DFT results

[BLYP] RbTiSe2, thin (001)-oriented layer, film thickness ~8 Å, plane indexed on the ordered lattice, Te replacing the outermost Se atoms: net spin moment = 0.2 μ_B/atom
[DFT (PBEsol)] GdRuSi [P4/nmm], (100) surface, 6.3 Å film: net spin moment = 2.4 μ_B/atom
[DFT (PBEsol)] (010) Tb2Mo3Si4 surface [P2_1/c], slab thickness = 13.7 Å: net spin moment = 1.3 μ_B/atom
[WC] RbCo3O6 [C2/m], (010) surface, 16.8 Å film: net spin moment = 0.3 μ_B/atom
[DFT (PBEsol)] (110) V2Se3 surface [P-1], slab thickness = 8.0 Å (remark: not the ground state): net spin moment = 0.2 μ_B/atom
[DFT-LDA] BaCuCrAs2 [I-4m2]: net spin moment = 0.6 μ_B/atom
[DFT-LDA] (010) Fe3B surface [Pnma], slab thickness = 9.8 Å: net spin moment = 1.4 μ_B/atom
[r2SCAN meta-GGA] (001) V4AgTe8 surface [F-43m], slab thickness = 16.3 Å: net spin moment = 0.5 μ_B/atom